Formula & Symmetry & Case & Theory & Remark & Substitution energy E_sub [eV] \\
\hline
MgZnO2 & R-3m & O-site N, sublattice concentration 1/14 & PBE+D3 & doubtful: it includes the strain energy of another functional's geometry & 4.92 \\
PdSe2 & Pa-3 & Rh substituting for Pd, 1 in 8 & vdW-DF-cx & doubtful: it includes the strain energy of another functional's geometry & -0.50 \\
ε-GaTe & - & Te-site P (site 1 of 2), sublattice concentration 1/16 & PBEsol+D3 & doubtful: it includes the strain energy of another functional's geometry & 0.58 \\
Ge2Si & Pmn21 & Ga substituting for Ge (next to 3 Ge and 1 Si), 1 in 16 & LAK & doubtful: it includes the strain energy of another functional's geometry & 0.36 \\
rhombohedral perovskite KNbO3 & - & Nb-site Ti, sublattice concentration 1/7 & WC & doubtful: it includes the strain energy of another functional's geometry & 1.18 \\
GaAl2N3 & Pm & Ga-site In (site 1 of 2), sublattice concentration 1/4 & MACE-MPA-0 (machine-learned potential) & - & 1.66 \\
SiSn & R-3m & Si-site Co, sublattice concentration 1/14 & GGA-PBEsol & - & 1.41 \\
AlVC2 & R3m & Al-site Ga, sublattice concentration 1/7 & PET-MAD-S 1.6 (machine-learned potential) & - & 0.93 \\
Mo2S3Se & P-1 & Mo-site In (next to 4 S and 2 Se), sublattice concentration 1/8 & PET-OMat-S+D3(BJ) (machine-learned potential) & - & 4.52 \\
In5Ga2AlSb8 & Amm2 & Ga-site Mg, sublattice concentration 1/4 & r2SCAN meta-GGA & - & 0.03 \\
Be2Al3GaO8 & Pm & Al-site Cd (site 2 of 3), sublattice concentration 1/9 & PET-OMat-S (machine-learned potential) & - & 6.94 \\
cubic pyrochlore AgSbO3 & - & Sb-site Ge, sublattice concentration 1/8 & r2SCAN meta-GGA & - & 1.10 \\
Co3NiSi8 & Pm-3m & Ni-site Ag, sublattice concentration 1/4 & r2SCAN meta-GGA & doubtful & 3.14 \\
GeSi2 & P-3m1 & Ge-site Bi, biaxial ε∥ = +1% in (0001) ({111} in cubic indices), 1/8 substitution & r2SCAN meta-GGA & doubtful: it includes the strain energy of another functional's geometry & 1.78 \\
monoclinic HfO2 & P2_1/c & Hf-site Bi, sublattice concentration 1/8 & RPBE & doubtful: it includes the strain energy of another functional's geometry & 8.43 \\
NiSi2 & Fm-3m & Sb substituting for Si, 1 in 16 & PET-MAD-S 1.6 (machine-learned potential) & - & 2.26 \\
Cd2SeTe & R3m & Te-site As, sublattice concentration 1/7 & GGA-PBEsol & doubtful & 1.29 \\
IrO2 & P42/mnm & Sn substituting for Ir, 1 in 8 & PET-MAD-S 1.6 (machine-learned potential) & - & -1.71 \\
Al2PAs & R3m & Cd substituting for Al (next to 4 As), 1 in 16 & GGA-PBE & - & 1.61 \\
ScTaN2 & P6_3/mmc & N-site O, sublattice concentration 1/16 & GGA-PBEsol & - & -0.80 \\
SnGe2SeTe2 & P3m1 & Cl substituting for Se, 1 in 4 & GGA-PBE & - & 0.28 \\
HfSnGe2O8 & I-4 & Ge-site Ga (site 1 of 2), sublattice concentration 1/8 & MACE-MPA-0 (machine-learned potential) & - & 0.48 \\
Sr2LaFeO6 & R-3 & Sr-site Na, sublattice concentration 1/6 & WC & doubtful: it includes the strain energy of another functional's geometry & 4.52 \\
chalcopyrite LiGaTe2 & I-42d & Ga-site Al, sublattice concentration 1/10 & SevenNet-0 (machine-learned potential) & - & -0.40 \\